Calculated properties

Al2O3(1-102) (α phase) with a fluorinated surface of 8.2 terminal and 8.2 bridging F per square nanometre, etch step *AlF + *O + HF(g) + HF(g) → *AlF-F + *O-H + HF(g), where F is shared with Al (HF splitting its H-F bond over AlF and O, with a second HF as the proton's relay), at a site with one Al that starts bonded to O at 1.83, O at 1.85, O at 1.88, O at 1.94, O at 2.00 and F at 1.93 Å, 1.22 nm² cell; r²SCAN+rVV10 (remark: not checked against measurements; other bonds change too; the product isn't quite the equation's; the surface is metastable, as it has a lower form); E(separated products) − E(separated reactants) -1.15 eV; energy of reaction from infinitely separated reactants to surface-bound products prior to desorption -2.26 eV; desorption energy E_des of the volatile product 1.11 eV
the reaction Al(CH3)F2* → Al(CH3)F* + F* on Rh(100); r²SCAN+rVV10//rev-vdW-DF2 (remark: the same calculation in rev-vdW-DF2 missed its lab check); Ea from the adsorbed reactant 0.84 eV; ETS − E(gas-phase reactant) -0.78 eV
thermal atomic layer deposition of NiAl on the Al/Ni-terminated NiAl(110) surface using sequential cyclopentadienylnickel nitrosyl, Al(CH3)2Cl and H2 pulses, doses: 10 Pa for 2 s then 100 Pa for 10 s then 100 Pa for 10 s, with 5 s purges; a mean-field microkinetic model on RPBE//rev-vdW-DF2 (worse than guessing on published processes) (remark: this model missed its lab check; the model has no sink for the precursor's carbon, so any that stays limits growth; saturation is unsure, as dense layers rebuild the surface; no growth of NiAl, with solid Al2O3 favoured; that may be false, as this functional puts deposition too far uphill); net Al GPC at 200 °C 0.0067 atoms/nm²; net Ni GPC at 200 °C 0.00 atoms/nm²
Ta substituted for one Ti atom 2.2 Å below the TiN(100) surface; BEEF-vdW on rescaled rev-vdW-DF2 geometries (remark: the same calculation in rev-vdW-DF2 missed its lab check on pure metals); ΔE_sub (Ta from Ta(s), Ti to Ti(s)) 1.64 eV